First-principles data

According to PET-OMat-S (machine-learned potential), an Al substitutional on Zn in RuRhZnSn (F-43m) (1 out of 8) has a substitutional energy of -1.2 eV.
According to PBEsol, a W substitutional on Ta (site 2 of 4) in Ta7Mo (P2/m) (1 out of 28) has a substitutional energy of -0.1 eV.
According to PBEsol, Ti substituting for Y in Y2ScTe2 (P4/mbm) (1 in 12) has a substitutional energy of 1.5 eV.
At the r2SCAN+rVV10 level, a Zn substitutional on Sc in scheelite scandium orthovanadate (1 out of 10) shows a substitutional energy of 8.4 eV.
According to r2SCAN+SOC, a Cd substitutional on Mg in Mg2Pt9Sb (P4/mmm) (1 out of 8) (remark: doubtful: it includes the strain energy of another functional's geometry) has a substitutional energy of 1.6 eV.
According to HSE06, a Ba substitutional on Sr in Sr2CaPt7Si2 (C2/m) (1 out of 6) has a substitutional energy of 0.3 eV.
According to r2SCAN, a Ge substitutional on Sb (site 1 of 3) in In7AlAs5Sb3 (Pm) (1 out of 6) has a substitutional energy of 1.1 eV.
According to HSE06, a Li substitutional on Ga (5-fold site) in Sr2MgGa3Al4 (C222) (1 out of 9) has a substitutional energy of 0.8 eV.
According to LDA, a Br substitutional on Se in α-germanium(II) selenide (Pnma) (1 out of 16) (remark: doubtful) has a substitutional energy of -0.3 eV.
According to r2SCAN-L, a Ta substitutional on W in WZn6 (Fm-3m) (1 out of 4) (remark: doubtful: it includes the strain energy of another functional's geometry) has a substitutional energy of 0.2 eV.
At the MACE-MPA-0 (machine-learned potential) level, Mn substituting for Sc (3-fold site) in Sc2Ge3S3Te3 (R3m) (1 in 6) (remark: doubtful: it includes the strain energy of another functional's geometry) shows a substitutional energy of 2.6 eV.
According to SevenNet-l3i5+D3(BJ) (machine-learned potential), a Sb substitutional on S (site 1 of 3) in In5Ga3Se5S3 (P3m1) (1 out of 9) has a substitutional energy of 1.3 eV.
At the r2SCAN+SOC level, a Sn substitutional on Nb (next to 1 C and 5 N) in Ti5Nb3C2N6 (Pm) (1 out of 6) (remark: doubtful: it includes the strain energy of another functional's geometry) shows a substitutional energy of 5.5 eV.
At the SevenNet-0 (machine-learned potential) level, a Sc substitutional on Ti (10-fold site) in Ti3Cu4 (I4/mmm) (1 out of 15) shows a substitutional energy of -0.3 eV.
At the PET-OMAD-S (machine-learned potential) level, a Cd substitutional on Al in YRu3AlSn (P-6m2) (1 out of 6) shows a substitutional energy of 2.0 eV.
At the HSE06 level, an Ir substitutional on Rh in RhTe6I3 (R-3c) (1 out of 4) (remark: doubtful: it includes the strain energy of another functional's geometry) shows a substitutional energy of 0.4 eV.
According to rVV10, a C substitutional on N in SbN2F5 (Immm) (1 out of 8) has a substitutional energy of 4.3 eV.
At the PBEsol level, a Ni substitutional on Au (site 1 of 2) in VAu3 (I4/mmm) (1 out of 24) shows a substitutional energy of 0.2 eV.
At the PET-OMat-S (machine-learned potential) level, a Ni substitutional on Pt in Sr5Pt2Sn (Fmmm) (1 out of 8) shows a substitutional energy of 1.9 eV.
At the r2SCAN-L level, a Cd substitutional on Pd in A15 V3Pd (1 out of 8) (remark: doubtful: it includes the strain energy of another functional's geometry) shows a substitutional energy of 1.7 eV.
At the HSE06 level, Fe substituting for Co in CoIrF6 (R-3) (1 in 4) (remark: doubtful: it includes the strain energy of another functional's geometry) shows a substitutional energy of -0.5 eV.
At the SevenNet-l3i5 (machine-learned potential) level, Ag substituting for Mg (14-fold site) in BaMg6Sn2 (P4/mmm) (1 in 24) shows a substitutional energy of -0.2 eV.
According to LDA, a Ge substitutional on N (site 2 of 2) in trimagnesium dinitride (Ia-3) (1 out of 16) (remark: doubtful: it includes the strain energy of another functional's geometry) has a substitutional energy of 5.5 eV.
According to r2SCAN+D3(BJ), a Ge substitutional on In in InAl3B2P6 (P1) (1 out of 4) has a substitutional energy of 0.7 eV.